DFT results

[revPBE] La2TiBiO6 in P4/mmm (remark: doubtful: it includes the strain energy of another functional's geometry): E_form = -2.2 eV/atom
[RPBE] VPd3 in Pm-3m (remark: not the ground state): E_form = -0.2 eV/atom